Simulation summary

Formula	Space group	Theory	Mean Bader charge (Ba) [e]	Mean Bader charge (Sr) [e]	Mean Bader charge (In) [e]
Ba2SrIn3	Cmmm	r²SCAN	1.12	1.29	-1.17